DFT results

Compound & Case & Functional & Remark & Result \\
\hline
clean TiSi2(001) with the C54 structure & MoO2Cl2 adsorbed on a full inhibitor layer of butylphosphonic acid (bound by BuPO3H2 → PC4H10O3* + H*; 3.8 per nm²), less one molecule per cell,, 1.57 nm² cell, gas at 10 Pa & transition-state theory on rev-vdW-DF2//r2SCAN+rVV10 & not checked against measurements; the slab has a lower form; with estimated vibrations & log10 of the equilibrium fractional coverage of the molecular (non-dissociated) precursor state at 400 °C, ignoring its reactions -4.7 \\
bare TiN(100) slab & reaction [C4H9S]* + TiBr4 → Br* + [C4H9S]TiBr3 at a full inhibitor layer of butanethiol (bound by BuSH → C4H9S* + ½ H2; 5.6 per nm²), 1.78 nm² cell, gas at 10 Pa & transition-state theory on optB88-vdW//r2SCAN+rVV10 & not checked against measurements; a higher saddle may lie on the way; from a constrained structure, not a true saddle; the reference layer relaxed to a lower form; the top may be a constrained point on the way into the layer; with estimated vibrations & Arrhenius activation energy referenced to the adsorbed state at 400 °C 2.99 eV; log10 k_fwd (k_fwd in s⁻¹, adsorbed reactant) at 400 °C -10.3; log10 of the reaction probability per impingement at T = 400 °C -24.3 \\
bare Cu(111) surface & reaction Hf(MeCp)2Me2 → Hf(MeCp)2Me* + Me* (Hf(MeCp)2Me2 = dimethylbis(methylcyclopentadienyl)hafnium), 1.48 nm² cell & RPBE//r2SCAN+rVV10 & r2SCAN+rVV10 missed its lab check on barriers & activation barrier from the adsorbed state 1.54 eV; transition-state energy referenced to the reactants at infinite separation 2.17 eV \\
4H-SiC(0001) with 1 ML of OH (one atop each surface Si) & reaction O-H* + Hf(MeCp)2Me(OMe) → O-Hf(MeCp)2Me* + MeOH (Hf(MeCp)2Me(OMe) = methoxo(methyl)bis(methylcyclopentadienyl)hafnium), 0.98 nm² cell & HSE06-D3(BJ)//r2SCAN+rVV10 & r2SCAN+rVV10 missed its lab check on barriers; on the hexagonally stacked one of this polytype's two terraces & activation barrier from the adsorbed state 1.64 eV; transition-state energy referenced to the reactants at infinite separation 0.77 eV \\
methylated amorphous SiO2 (a model of SiOCH), with 2.8 Si-CH3 and 1.4 OH per nm², carrying the product of Mo(CO)6 → Mo(CO)5* + CO & reaction Mo(CO)5* + H2 → Mo(CO)5(H2) (which leaves the surface), 1.45 nm² cell, gas at 10 Pa & transition-state theory on HSE06-D3(BJ)//r2SCAN+rVV10 & not checked against measurements; one patch of a glass that a learned potential made; the slab may have a lower form & Arrhenius activation energy referenced to the adsorbed state at 250 °C 0.48 eV; log10 k_fwd (k_fwd in s⁻¹, adsorbed reactant) at 250 °C 7.1; log10 of the reverse rate constant in s⁻¹ at 250 °C 9.5; log10[k_des(product) (s⁻¹)] at 250 °C 12.7; log10 of the reaction probability per impingement at T = 250 °C -5.1 \\
hexagonal La2O3(0001) surface with a hydroxyl density of 10.0 OH/nm² & reaction MoCl5 → MoCl4* + Cl* at a full inhibitor layer of aniline (bound by aniline + OH* → C6H6N* + H2O; 3.3 per nm²), 1.20 nm² cell & HSE06-D3(BJ)//r2SCAN+rVV10 & not checked against measurements; a higher saddle may lie on the way; an unconfirmed saddle; other bonds change too; the inhibitors move aside, over an unknown barrier; the slab has a lower form; the surface has many forms, and lower ones may exist & transition-state energy referenced to the reactants at infinite separation -0.68 eV; ΔE‡ shift of the TS level by the inhibitor (inhibited − uninhibited, best site on each) 3.94 eV \\
Mo native oxide, modeled as a-MoO3 with 4.1 OH/nm² & reaction [C4H9S]* + Ru(tmm)(CO)3 → [C4H9S]Ru(tmm)(CO)2* + CO (Ru(tmm)(CO)3 = tricarbonyl(trimethylenemethane)ruthenium) at a full inhibitor layer of butanethiol (bound by BuSH + OH* → C4H9S* + H2O; 4.1 per nm²), 1.46 nm² cell & optB88-vdW//r2SCAN+rVV10 & not checked against measurements; one patch of a glass that a learned potential made & energy change of reaction from isolated reactants to adsorbed products 0.65 eV; overall energy change of reaction from isolated reactants to isolated products 0.83 eV \\
clean amorphous HfO2 & reaction Ru(EtCp)2 → Ru(EtCp)* + EtCp* (Ru(EtCp)2 = bis(ethylcyclopentadienyl)ruthenium), 1.19 nm² cell & rev-vdW-DF2//r2SCAN+rVV10 & r2SCAN+rVV10 missed its lab check on barriers; a lower path may exist; crowded by its periodic images; one patch of a glass that a learned potential made & activation barrier from the adsorbed state 2.44 eV \\
bare Ru(0001) surface & reaction HfCl4 → HfCl3* + Cl* at a full inhibitor layer of CF3C2H4SH (bound by CF3C2H4SH → C3H4SF3* + ½ H2; 5.7 per nm²), 1.57 nm² cell, gas at 10 Pa & transition-state theory on r2SCAN+rVV10 & not checked against measurements; an inhibitor lifts off the surface, over an unknown barrier; from a constrained structure, not a true saddle; includes a rearrangement of the surface; the final products' energy is unknown; the inhibitors move aside, over an unknown barrier; the top may be a constrained point on the way into the layer; with estimated vibrations & log10 of the site-normalised net rate (s⁻¹) at 150 °C, parallel reactions not considered -33.5; log10 of the site-normalised net rate (s⁻¹) at 250 °C, parallel reactions not considered -27.2; log10 of the site-normalised net rate (s⁻¹) at 350 °C, parallel reactions not considered -22.8 \\
amorphous Al2O3 film surface with an areal OH density of 7.2/nm² & reaction C10H23Si* + H2 → C10H24Si + H* at a full inhibitor layer of (dimethylamino)dimethyl(octyl)silane (bound by SiMe2(nOct)(NMe2) + H* → SiC10H23* + C2H7N; 2.7 per nm²), 1.11 nm² cell & optB88-vdW//r2SCAN+rVV10 & r2SCAN+rVV10 missed its lab check on layers' densities and losses; a lower path may exist; crowded by its periodic images; includes a surface proton's move; one patch of a glass that a learned potential made; other bonds change too; the slab has a lower form & activation barrier from the adsorbed state 2.46 eV \\
amorphous-like RuO2 layer on Ru(0001) with 3.8 surface OH per nm² (modelling Ru's native oxide) & tris(acetylacetonato)ruthenium adsorbed, 1.57 nm² cell & transition-state theory on optB88-vdW//r2SCAN+rVV10 & not checked against measurements; its electronic state is in doubt; one patch of a glass that a learned potential made & activation energy for molecular desorption from the Arrhenius equation at 250 °C 1.69 eV; log10 of the rate constant for non-dissociative desorption in s⁻¹ at 150 °C 1.2; log10 of the rate constant for non-dissociative desorption in s⁻¹ at 250 °C 5.1; log10 of the rate constant for non-dissociative desorption in s⁻¹ at 350 °C 7.7; log10 of the rate constant for non-dissociative desorption in s⁻¹ at 450 °C 9.5 \\
wurtzite CoO(0001) with 5.7 bridging OH per nm² (a model of native cobalt oxide) & bis(tert-butylimido)bis(dimethylamido)molybdenum adsorbed, 1.40 nm² cell, gas at 10 Pa & transition-state theory on rev-vdW-DF2//r2SCAN+rVV10 & not checked against measurements; this method nearly closes the oxide's gap & log10 of the equilibrium fractional coverage of the molecular (non-dissociated) precursor state at 250 °C, ignoring its reactions -6.4 \\